DD-PBE0 on HSE06 geometries run on α-alumina, yttrium substitutional on aluminum adjacent to an yttrium substitutional on aluminum, charge +1, spin 1/2, about C1 symmetry, nucleus: Y with 9 O at 2.03 to 2.88 Å, part of the defect, 2.51 Å from the atom with the most spin (remark: the isotropic part lacks core polarization) finished: ⁸⁹Y Fermi contact coupling a_iso = 8.06 MHz, ⁸⁹Y uniaxial hyperfine constant (A∥ − a_iso)/2 = -0.89 MHz
PBEsol on HSE06 geometries run on hexagonal lanthanum oxide (P-3m1), hydrogen interstitial defect adjacent to an yttrium substitutional on lanthanum, charge 0, spin 1/2, about Cs symmetry, nucleus: Y with 7 O at 2.24 to 2.74 Å, part of the defect, 4.8 Å from the atom with the most spin (remark: this charge is never the stable one; the isotropic part lacks core polarization) finished: ⁸⁹Y Fermi contact coupling a_iso = -4.09 MHz, ⁸⁹Y uniaxial hyperfine constant (A∥ − a_iso)/2 = -0.50 MHz
PBEsol on HSE06 geometries run on cubic yttrium oxide (Ia-3), nitrogen substitutional on oxygen adjacent to a fluorine substitutional on oxygen, charge +1, spin 1/2, about C1 symmetry, nucleus: Y with 4 O at 2.16 to 2.30 Å, 1 N at 2.31 Å and 1 F at 2.53 Å, 2.31 Å from the atom with the most spin (remark: the isotropic part lacks core polarization) finished: ⁸⁹Y Fermi contact coupling a_iso = 7.25 MHz, ⁸⁹Y uniaxial hyperfine constant (A∥ − a_iso)/2 = -0.03 MHz
DD-PBE0 on HSE06 geometries run on AlN (aluminum nitride), yttrium substitutional on aluminum adjacent to a hafnium substitutional on aluminum, charge 0, spin 1/2, about C1 symmetry, nucleus: Y with 5 N at 2.16 to 2.99 Å, part of the defect, 3.1 Å from the atom with the most spin (remark: hardly checked against measurements for such a metal; the isotropic part lacks core polarization) finished: ⁸⁹Y Fermi contact coupling a_iso = -25.0 MHz, ⁸⁹Y uniaxial hyperfine constant (A∥ − a_iso)/2 = -11.1 MHz
HSE06 run on monoclinic ZrO2 (P21/c), Mg on Zr's site next to Y on Zr's site, charge 0, spin 1/2, about C1 symmetry, nucleus: Y with 7 O at 2.17 to 2.40 Å, part of the defect, 3.23 Å from the atom with the most spin (remark: the isotropic part lacks core polarization) finished: ⁸⁹Y Fermi contact coupling a_iso = -1.50 MHz, ⁸⁹Y uniaxial hyperfine constant (A∥ − a_iso)/2 = -0.93 MHz
DD-PBE0 on HSE06 geometries run on alpha-quartz GeO2 (P3121), N on O's site next to Y on Ge's site, charge +1, spin 1/2, about C1 symmetry, nucleus: Y with 5 O at 2.05 to 2.81 Å and 1 N at 2.37 Å, part of the defect, 2.37 Å from the atom with the most spin (remark: a lower, rearranged state exists; the isotropic part lacks core polarization) finished: ⁸⁹Y Fermi contact coupling a_iso = 7.28 MHz, ⁸⁹Y uniaxial hyperfine constant (A∥ − a_iso)/2 = -0.83 MHz
HSE06 run on m-hafnium oxide, yttrium substitutional on hafnium adjacent to a tin substitutional on hafnium, charge 0, spin 1/2, about C1 symmetry, nucleus: Y with 7 O at 2.15 to 2.39 Å, part of the defect, 4.5 Å from the atom with the most spin (remark: the isotropic part lacks core polarization) finished: ⁸⁹Y Fermi contact coupling a_iso = -10.8 MHz, ⁸⁹Y uniaxial hyperfine constant (A∥ − a_iso)/2 = -2.60 MHz